Relaxed structures from a DFT study of randomly placed Mg atoms on Ti sites in TiSi2 (Fddd); 11.9 per 100 lattice sites, or 36% of the Ti sites

They can include metastable forms, forms that only their symmetry keeps from distorting, and reference structures, such as a clean host or a free molecule. Many lattices were held, and may come from another functional. Learned potentials proposed many of the starting structures, and made any amorphous part.

A periodic cell (25 Mg, 140 Si and 45 Ti atoms), relaxed in PBEsol with the lattice free:
210
Lattice="-4.8396 -12.4434 4.359 4.8165 4.1631 13.0962 -12.0272 8.2741 4.3768" pbc="T T T"
Si -1.236 -0.798 2.15
Ti -3.592 -2.125 2.184
Si -3.569 0.614 2.203
Si -1.212 -3.455 2.271
Si -4.915 -11.165 4.313
Mg -4.829 -8.347 4.328
Si -2.316 -6.94 4.284
Si -4.828 -5.421 4.292
Si -4.71 -2.845 4.334
Si -7.278 -1.105 4.29
Si -2.544 1.405 4.337
Ti -2.428 -4.185 4.398
Mg -7.235 -4.093 4.425
Si -2.492 -1.445 4.373
Ti -4.827 -0.055 4.374
Mg -0.081 0 4.434
Si -7.218 1.419 4.385
Si -9.559 2.797 4.429
Si -4.836 2.812 4.398
Ti -7.222 4.158 4.376
Si -9.557 5.439 4.353
Si -6.246 -7.694 6.398
Ti -6.062 -10.385 6.523
Mg -3.533 -6.316 6.482
Ti -8.463 -6.217 6.515
Ti -10.816 -2.113 6.5
Mg -6.035 -2.1 6.522
Ti -1.213 -2.073 6.545
Si -13.18 -0.765 6.531
Si -8.514 -0.803 6.535
Si -3.558 -0.695 6.529
Si -5.96 3.366 6.535
Si -8.548 4.883 6.54
Ti -10.87 6.182 6.537
Si -3.594 -9.321 6.556
Si -8.379 -9.044 6.582
Si -10.932 -7.388 6.588
Si -5.988 -5.221 6.624
Si -10.815 -4.85 6.575
Si -1.115 -4.809 6.558
Si -3.524 -3.452 6.6
Si -8.529 -3.445 6.629
Si -10.876 0.654 6.568
Si -5.966 0.807 6.576
Si -1.33 0.751 6.639
Ti -13.211 2.047 6.559
Mg -8.432 2.037 6.634
Ti -3.629 2.041 6.593
Mg 1.12 2.11 6.591
Si -1.367 3.316 6.554
Si -10.874 3.397 6.644
Si -3.663 4.756 6.584
Mg -6.032 6.286 6.624
Si -8.585 7.439 6.586
Si -11.958 -2.798 8.634
Si -14.412 -1.227 8.64
Si -4.871 -9.367 8.655
Ti -2.411 -8.254 8.681
Mg -7.259 -8.118 8.74
Si -9.715 -6.901 8.703
Si -4.678 -6.875 8.741
Si -12.012 -5.5 8.669
Si -7.331 -5.298 8.68
Ti -4.845 -4.168 8.72
Mg -14.469 -4.138 8.697
Si -2.418 -2.784 8.721
Si -9.658 -1.369 8.699
Si -0.068 -1.361 8.711
Ti -2.463 -0.056 8.742
Ti -12.045 -0.005 8.706
Ti -7.229 -0.046 8.705
Mg 0.012 4.163 8.711
Si -7.371 5.315 8.738
Si -2.497 5.569 8.746
Si -9.707 6.757 8.737
Si -2.397 -5.467 8.757
Ti -9.664 -4.128 8.763
Si -7.244 -2.806 8.81
Si -4.818 -1.372 8.776
Si -4.839 1.188 8.766
Si -0.086 1.152 8.826
Si -9.652 1.303 8.817
Si -2.41 2.642 8.803
Si -12.036 2.749 8.781
Si -7.248 2.74 8.844
Si 2.508 2.755 8.761
Ti -9.639 4.066 8.776
Mg -4.842 4.095 8.835
Si -12.039 5.367 8.755
Si -10.765 -0.664 10.836
Si -8.347 0.755 10.848
Si 1.266 0.958 10.849
Si -3.47 -7.435 10.891
Mg -6.044 -6.176 10.902
Ti -1.199 -6.204 10.91
Si -3.567 -4.84 10.89
Si -8.429 -4.682 10.924
Si -1.289 -3.463 10.87
Si -6.005 -3.291 10.918
Si -10.66 -3.213 10.915
Mg -13.171 -2.13 10.855
Ti -3.607 -2.076 10.898
Ti -8.384 -1.985 10.921
Si -6.002 -0.694 10.907
Si -1.334 -0.715 10.875
Si -13.088 0.719 10.932
Si -3.605 0.74 10.909
Si -10.889 4.843 10.9
Ti -3.611 6.184 10.932
Si -15.735 -3.543 10.963
Mg 1.159 -2.045 10.963
Ti -10.81 2.09 10.958
Ti -5.999 2.068 10.952
Ti -1.197 2.072 10.955
Si -8.389 3.321 10.975
Si -3.581 3.392 11.038
Si 1.225 3.456 10.975
Si -6.001 4.904 11.014
Si -1.246 4.875 10.964
Mg -8.405 6.226 10.957
Si -10.855 7.43 10.995
Si -5.912 7.559 10.97
Si -8.426 9.142 11.008
Mg 0.009 -0.008 13.047
Si 0.049 5.363 13.033
Si -2.497 6.946 13.035
Si -2.337 -6.859 13.12
Si -0.06 -5.51 13.088
Si -4.793 -5.317 13.127
Mg -12.045 -4.117 13.086
Ti -7.198 -4.122 13.097
Ti -2.429 -4.13 13.059
Si -0.121 -2.935 13.111
Si -9.47 -2.774 13.126
Si -4.832 -2.752 13.066
Si -14.493 -2.676 13.084
Si -7.12 -1.366 13.074
Si -2.49 -1.416 13.088
Si -12.094 -1.235 13.138
Ti -4.803 0.023 13.076
Mg -9.596 0.093 13.074
Si -12.084 1.429 13.097
Si -7.127 1.425 13.115
Si -2.473 1.375 13.073
Si 2.441 1.463 13.11
Si -4.798 2.812 13.14
Si 0.015 2.878 13.125
Si -9.597 2.959 13.102
Ti -12.02 4.149 13.109
Ti -2.387 4.148 13.139
Ti -7.204 4.153 13.137
Ti 2.401 4.157 13.123
Si -4.769 5.472 13.086
Si -7.197 6.946 13.145
Ti -9.642 8.289 13.106
Ti -4.779 8.282 13.107
Si -7.207 9.607 13.094
Si -9.498 -5.384 13.159
Si -9.624 5.519 13.162
Ti -3.636 -6.215 15.238
Si -6.069 -4.966 15.216
Si -1.251 -4.885 15.193
Si -3.661 -3.428 15.184
Ti -1.215 -2.105 15.235
Si -3.597 -0.729 15.207
Si -5.99 0.699 15.212
Si -10.849 3.219 15.193
Mg -1.2 6.208 15.236
Si -8.451 7.638 15.247
Si -5.987 9.151 15.218
Si -1.251 -7.565 15.275
Si -8.419 -3.475 15.285
Si 1.208 -3.358 15.274
Ti -10.85 -2.116 15.254
Ti -6.04 -2.054 15.279
Si -8.468 -0.781 15.267
Si -13.22 -0.699 15.276
Si 1.246 -0.74 15.316
Si -10.883 0.647 15.322
Si -1.197 0.692 15.27
Ti -8.439 2.03 15.275
Ti -3.572 2.021 15.293
Si -1.19 3.238 15.276
Si -6.002 3.292 15.282
Si -3.577 4.709 15.291
Si -8.353 4.8 15.274
Mg -5.967 6.192 15.316
Si -3.622 7.764 15.313
Ti -8.402 10.38 15.288
Si -2.483 -5.616 17.429
Si -7.327 -2.823 17.448
Si -2.462 -2.747 17.356
Si -9.738 -1.409 17.438
Si -4.804 -1.368 17.411
Mg -7.247 0.01 17.445
Si -9.757 1.27 17.438
Si -4.829 1.49 17.427
Si -7.156 2.857 17.428
Mg -9.665 4.085 17.439
Mg -4.881 -4.176 17.455
Ti -12.081 -0.014 17.47
Ti -4.822 4.208 17.451
Si -7.222 5.403 17.536
Si -9.514 6.997 17.528
Mg -7.167 8.339 17.475
Si -7.302 11.179 17.473
Ti -8.48 -2.018 19.625
Si -10.872 -0.727 19.579
Si -8.466 0.787 19.629
Ti -10.838 2.075 19.638

A periodic cell (25 Mg, 140 Si and 45 Ti atoms), relaxed in PBEsol with the lattice free:
210
Lattice="-12.0208 -4.1309 -0.0261 2.4431 -12.4513 8.7467 -2.3884 8.298 13.1001" pbc="T T T"
Si -1.19 -3.301 2.142
Ti -10.846 -6.206 2.172
Si -8.541 -4.823 2.155
Si -10.846 -3.398 2.153
Si -6.046 -3.256 2.183
Ti -8.443 -2.057 2.194
Ti -3.623 -2.051 2.159
Si -5.997 -0.717 2.222
Si -1.211 -0.744 2.188
Si -9.661 -5.44 4.269
Si -4.87 -5.295 4.35
Ti -12.053 -4.13 4.303
Ti -7.24 -4.09 4.288
Si -9.649 -2.816 4.32
Si -4.879 -2.743 4.306
Si -12.019 -1.374 4.313
Si -2.423 -1.228 4.323
Ti -4.805 0.027 4.318
Si -2.399 1.356 4.327
Ti -9.59 -8.272 4.363
Si -2.26 -7.031 4.408
Si -7.306 -6.845 4.364
Si 0.157 -5.534 4.431
Mg -2.334 -4.114 4.434
Si 0.09 -2.754 4.387
Si -7.21 -1.318 4.351
Mg -4.806 -8.216 4.454
Si -10.992 -4.862 6.446
Si -8.39 -3.265 6.43
Si -3.642 -0.722 6.434
Si -8.477 -11.656 6.512
Ti -10.766 -10.374 6.544
Si -10.887 -7.608 6.519
Mg -8.567 -6.118 6.524
Si -6.16 -4.785 6.502
Ti -10.827 -2.093 6.512
Ti -6.018 -2.07 6.502
Ti -1.233 -2.114 6.508
Si -8.408 -0.779 6.512
Si -10.757 0.692 6.452
Si -5.93 0.684 6.483
Si -1.214 0.722 6.459
Ti -3.607 2.115 6.494
Si -1.192 3.288 6.463
Mg -5.963 -10.321 6.575
Si -3.445 -9.092 6.625
Si -8.446 -9.016 6.558
Si 1.177 -9.003 6.566
Si -1.064 -7.629 6.597
Mg -3.557 -6.17 6.564
Si -1.039 -4.906 6.615
Si -3.662 -3.26 6.561
Si -6.122 -7.288 6.681
Si -4.934 -1.202 8.635
Si -4.84 1.391 8.615
Si -2.281 -13.73 8.743
Ti -9.579 -12.465 8.709
Mg -4.762 -12.42 8.749
Si -7.297 -11.145 8.742
Si -9.57 -9.671 8.704
Si 0.055 -9.664 8.744
Ti -7.161 -8.367 8.748
Si -9.592 -7.114 8.719
Si 0.078 -6.965 8.745
Mg -9.623 -4.118 8.671
Si -2.295 -3 8.663
Si -12.036 -2.849 8.702
Si -7.225 -2.623 8.674
Si -0.101 -1.426 8.708
Si -9.58 -1.178 8.673
Mg -2.454 -0.021 8.674
Mg -12.046 0.084 8.673
Ti -7.216 0.083 8.661
Si -9.59 1.462 8.715
Si -7.213 2.847 8.676
Si -2.448 2.905 8.675
Ti -4.826 4.164 8.699
Si -9.594 -15.268 8.787
Si -7.217 -13.803 8.789
Ti 0.051 -12.431 8.762
Si -2.27 -11.036 8.763
Si -4.695 -9.52 8.811
Ti -2.329 -8.287 8.778
Si -4.751 -7.071 8.783
Si -7.307 -5.743 8.813
Si -2.202 -5.543 8.809
Mg -4.817 -4.224 8.793
Ti 0.055 -4.164 8.769
Si -10.789 -9.221 10.835
Si -8.444 0.748 10.837
Si -8.512 3.448 10.812
Si -6.03 5.057 10.831
Si -8.392 -13.18 10.911
Si -1.138 -11.738 10.911
Ti -8.375 -10.41 10.871
Ti -3.538 -10.4 10.91
Ti 1.243 -10.394 10.911
Si -5.95 -9.18 10.925
Si -1.136 -9.069 10.93
Si -8.334 -7.643 10.883
Si 1.244 -7.631 10.891
Ti -1.132 -6.327 10.943
Mg -10.784 -6.203 10.928
Si -8.309 -4.744 10.931
Si -6.13 -3.324 10.92
Mg -3.568 -2.085 10.852
Ti -8.424 -2.032 10.861
Si -6.089 -0.762 10.859
Si -10.829 -0.692 10.886
Si -1.187 -0.591 10.95
Si -3.538 0.848 10.941
Ti -10.825 2.066 10.913
Mg -6.004 2.134 10.855
Ti -1.19 2.101 10.898
Si -3.518 3.386 10.874
Si -6.012 -11.722 10.961
Si -3.479 -7.695 10.994
Mg -5.916 -6.269 11.022
Si -3.409 -5.038 11.006
Si -1.122 -3.631 10.969
Si -10.841 -3.22 10.951
Si -13.196 0.72 10.968
Mg -3.575 6.241 11.001
Si -9.544 -11.286 12.976
Si -4.74 -11.114 13.025
Si -7.181 -9.715 13.029
Si -9.761 2.946 13.018
Mg -7.235 4.152 13.04
Ti -7.175 -12.487 13.087
Si -2.359 -9.671 13.071
Mg -9.645 -8.317 13.07
Ti -4.785 -8.323 13.114
Ti 0.053 -8.317 13.093
Si -2.376 -6.934 13.139
Si -0.063 -5.493 13.055
Ti -2.337 -4.167 13.138
Ti -11.97 -4.139 13.082
Si -9.644 -2.828 13.076
Si -4.726 -2.84 13.136
Si -12.065 -1.422 13.091
Si -7.116 -1.297 13.064
Ti -4.756 -0.066 13.053
Mg -9.614 0.042 13.119
Si -7.055 1.226 13.066
Si -2.336 1.295 13.053
Si -12.127 1.431 13.089
Si -4.739 2.659 13.117
Ti -2.407 4.101 13.124
Ti -12.041 4.158 13.083
Si -4.793 5.42 13.144
Si -9.708 5.478 13.092
Si -7.172 -7.142 13.21
Si -4.64 -5.517 13.206
Si -9.574 -5.351 13.173
Mg -7.137 -4.154 13.186
Si -0.047 -2.813 13.179
Si -2.33 -1.353 13.154
Si -2.397 6.974 13.19
Mg -5.928 -10.354 15.222
Mg -10.746 -10.335 15.247
Si -3.485 -8.951 15.235
Si -5.869 0.642 15.247
Mg -8.403 2.109 15.21
Si -8.31 -8.886 15.263
Si -1.207 -7.618 15.26
Si -5.918 -7.452 15.303
Ti -8.347 -6.18 15.295
Ti -3.515 -6.203 15.335
Si -5.937 -4.884 15.321
Si -10.772 -4.837 15.302
Si -1.219 -4.792 15.331
Si -8.432 -3.388 15.343
Si -3.518 -3.399 15.262
Ti -5.955 -2.089 15.279
Ti -1.143 -2.081 15.315
Ti -10.778 -2.032 15.265
Si -8.321 -0.851 15.296
Si -3.543 -0.838 15.276
Si -13.109 -0.637 15.259
Si -10.9 0.75 15.31
Si -1.07 0.657 15.296
Mg -3.478 2.076 15.31
Si -5.897 3.532 15.261
Si -10.765 -7.397 15.361
Ti -7.194 -8.255 17.428
Si -9.517 -6.906 17.432
Si -11.981 -5.447 17.415
Si -7.153 -2.936 17.424
Si -11.97 -2.764 17.443
Si -9.653 -1.33 17.42
Si -4.701 -1.261 17.446
Si -4.79 -7.049 17.456
Si -0.07 -6.925 17.473
Si -2.273 -5.555 17.486
Si -7.217 -5.507 17.493
Mg -4.68 -4.172 17.465
Ti 0.069 -4.159 17.513
Ti -9.551 -4.133 17.499
Si -2.264 -2.737 17.493
Ti -2.331 0.009 17.465
Si -9.531 -9.454 17.558
Si -8.355 -4.967 19.632
Si -5.853 -3.418 19.645
Ti -3.541 -2.068 19.644
Si -10.705 -9.108 19.671
Si -8.304 -7.659 19.665
Mg -10.787 -6.235 19.652
Ti -5.976 -6.212 19.664
Si -3.573 -4.84 19.718
Si -1.221 -3.378 19.67

A periodic cell (25 Mg, 140 Si and 45 Ti atoms), relaxed in PBEsol with the lattice free:
210
Lattice="-12.0314 -0.0015 -4.3865 -2.3843 -12.3959 8.7083 -2.3947 8.3138 13.1316" pbc="T T T"
Mg -10.84 -2.059 -2.198
Si -8.306 -0.705 -2.16
Si -10.902 0.867 -2.104
Si -12.05 -5.446 -0.11
Ti -9.613 -4.165 -0.032
Si -7.292 -2.89 0.027
Si -12.038 -2.828 0.02
Si -4.728 -1.32 0.031
Ti -12.008 0.001 0.03
Si -9.644 1.367 -0.015
Si -9.645 -1.397 0.05
Mg -7.2 -0.034 0.077
Ti -2.405 -0.012 0.053
Mg -10.818 -6.181 2.147
Si -13.319 -4.827 2.089
Si -8.336 -4.81 2.148
Si -10.739 -3.258 2.072
Si -13.293 -7.475 2.157
Ti -13.188 -2.089 2.167
Ti -8.378 -2.067 2.202
Ti -3.587 -2.052 2.235
Si -10.784 -0.785 2.204
Si -13.196 0.577 2.18
Si -8.494 0.667 2.233
Si -3.544 0.72 2.245
Mg -10.865 2.088 2.22
Mg -6.038 2.083 2.157
Si -13.229 3.582 2.18
Si -6.01 -3.392 2.261
Si -5.966 -0.839 2.278
Si -1.262 -0.623 2.275
Mg -12.012 -4.077 4.247
Ti -9.637 -8.245 4.34
Si -7.214 -6.938 4.306
Ti -2.391 -4.104 4.348
Si -9.527 -2.794 4.328
Si -12.009 -1.207 4.319
Si -2.366 1.333 4.344
Ti -12.016 4.09 4.343
Si -11.982 -9.426 4.4
Si -12.047 -6.96 4.38
Si -9.505 -5.5 4.374
Si -4.785 -5.484 4.356
Ti -7.19 -4.144 4.354
Si -4.798 -2.784 4.391
Si -7.221 -1.325 4.372
Si -2.381 -1.344 4.406
Ti -9.613 0.004 4.372
Ti -4.801 -0.033 4.396
Si -7.228 1.327 4.434
Si -12.053 1.354 4.443
Si -9.585 2.773 4.439
Si -4.821 2.788 4.383
Ti -7.204 4.123 4.397
Si -8.462 -11.738 6.469
Ti -10.857 -10.362 6.487
Si -8.581 -9.108 6.464
Si -13.234 -8.985 6.539
Si -10.908 -7.594 6.509
Si -5.862 -7.367 6.487
Ti -13.24 -6.177 6.508
Ti -3.567 -6.154 6.545
Si -10.915 -4.795 6.489
Si -5.871 -4.744 6.515
Si -13.215 -3.382 6.507
Si -3.563 -3.373 6.531
Si -8.335 -3.229 6.459
Ti -10.777 -2.059 6.465
Ti -5.969 -2.005 6.523
Si -3.56 -0.78 6.547
Si -13.207 -0.725 6.466
Si -8.413 -0.688 6.47
Si -10.815 0.74 6.535
Si -6.016 0.745 6.53
Si -10.824 3.432 6.52
Si -13.122 4.834 6.516
Si -8.448 4.842 6.516
Mg -6.095 -10.186 6.572
Si -3.615 -8.9 6.579
Mg -8.383 -6.17 6.614
Ti -13.208 2.076 6.579
Ti -8.397 2.097 6.585
Mg -3.548 2.058 6.569
Si -6.039 3.335 6.593
Si -9.796 -9.542 8.645
Si -12.107 -5.472 8.635
Ti -14.421 -4.123 8.635
Si -12.074 -2.716 8.609
Si -14.36 -1.371 8.583
Si -9.758 -1.181 8.61
Si -2.317 5.299 8.647
Si -7.117 -11.21 8.737
Si -14.412 -9.605 8.664
Mg -7.197 -8.257 8.686
Ti -2.382 -8.254 8.75
Ti -12.052 -8.226 8.725
Si -9.721 -7.046 8.747
Si -14.433 -6.904 8.696
Si -4.693 -6.851 8.744
Si -2.448 -5.5 8.73
Mg -9.591 -4.077 8.714
Ti -4.746 -4.096 8.718
Si -7.019 -2.82 8.66
Si -2.437 -2.7 8.682
Si -4.724 -1.336 8.673
Ti -12.056 0.049 8.662
Mg -7.224 0.038 8.747
Ti -2.376 0.041 8.71
Si -9.722 1.339 8.699
Si -14.371 1.435 8.744
Si -12.067 2.822 8.737
Ti -14.409 4.191 8.721
Si -12.058 5.445 8.673
Si -9.497 6.975 8.733
Si -2.51 -11.094 8.828
Si -4.704 -9.662 8.771
Si -7.035 -5.328 8.778
Si -4.776 1.415 8.798
Si -2.371 2.773 8.832
Si -7.156 2.907 8.752
Mg -9.621 4.176 8.758
Ti -4.779 4.182 8.768
Si -7.154 5.551 8.81
Ti -3.569 -2.054 10.841
Mg -13.254 -1.992 10.827
Mg -8.399 -2.018 10.821
Si -10.946 -0.59 10.84
Mg -3.607 6.161 10.838
Ti -3.61 -10.288 10.938
Si -10.851 -8.91 10.936
Si -3.592 -7.557 10.908
Si -13.306 -7.437 10.887
Ti -5.983 -6.228 10.896
Mg -10.861 -6.071 10.887
Si -13.331 -4.828 10.867
Si -3.581 -4.847 10.88
Si -5.929 -3.477 10.889
Si -10.899 -3.209 10.936
Si -5.827 -0.623 10.887
Si -3.556 0.733 10.893
Si -13.24 0.854 10.901
Si -8.45 0.947 10.921
Ti -10.822 2.12 10.913
Si -3.584 3.291 10.948
Si -13.231 3.359 10.904
Si -6.049 4.861 10.93
Si -5.926 -8.959 10.958
Si -8.424 -7.398 10.961
Si -8.274 -4.936 10.951
Ti -6.023 2.097 10.957
Si -8.414 3.465 10.958
Si -10.777 4.948 11.002
Ti -8.414 6.243 10.977
Si -6.091 7.644 10.983
Si -14.349 -5.532 13.032
Si -4.785 -5.446 13.033
Ti -11.995 -4.167 13.042
Si -4.771 -2.846 12.989
Si -7.117 -1.371 13.036
Ti -4.766 -8.27 13.099
Si -12.025 -6.979 13.092
Si -7.14 -6.961 13.056
Si -9.596 -5.46 13.072
Ti -7.177 -4.09 13.083
Si -9.627 -2.929 13.127
Si -14.344 -2.743 13.055
Si -12.101 -1.419 13.115
Mg -9.652 -0.05 13.065
Ti -14.403 0.038 13.136
Si -12.051 1.391 13.053
Si -9.676 2.83 13.14
Si -4.742 2.943 13.109
Si -2.504 6.958 13.107
Mg -4.73 0.068 13.182
Si -7.217 1.215 13.152
Mg -7.209 4.145 13.179
Si -4.742 5.561 13.173
Ti -13.187 -6.166 15.236
Mg -8.419 -6.221 15.232
Ti -3.611 -6.154 15.235
Si -5.959 -4.937 15.192
Si -13.103 -3.41 15.204
Si -3.555 -3.416 15.178
Ti -10.801 -2.013 15.237
Si -5.931 -7.461 15.268
Si -15.551 -4.973 15.282
Si -10.845 -4.748 15.278
Si -8.469 -3.312 15.253
Mg -15.614 -2.065 15.334
Mg -5.98 -2.032 15.328
Si -13.133 -0.762 15.305
Si -8.438 -0.63 15.341
Si -10.765 0.73 15.3
Ti -8.38 2.091 15.318
Ti -3.606 2.123 15.284
Si -3.658 4.838 15.297
Si -3.51 -0.658 15.377
Si -5.996 0.896 15.399
Si -5.971 3.45 15.371
Si -7.306 -5.39 17.419
Ti -9.598 -4.079 17.441
Si -11.888 -2.662 17.448
Si -9.631 -1.267 17.404
Mg -4.796 -4.059 17.481
Mg -14.391 -4.031 17.499
Si -7.373 -2.691 17.514
Si -4.759 -1.131 17.52
Ti -7.187 0.075 17.513
Si -4.766 1.423 17.51
Si -6.114 -3.261 19.716
